monoclinic WSb2O6 in P21, No. 4 / r2SCAN / mean on site force constant (W) 696 N/m / mean on site force constant (Sb) 273 N/m / mean on site force constant (O) 227 N/m
monoclinic CaPdSi in P21/c, No. 14 / r2SCAN / superconducting gap 0.19 meV / gap spread 57 % / London penetration depth 84 nm / coherence length 290 nm / Sommerfeld coefficient with phonon enhancement 4.1 mJ/(K² mol of formula units) / states of both spins at Fermi level 0.38 per eV per atom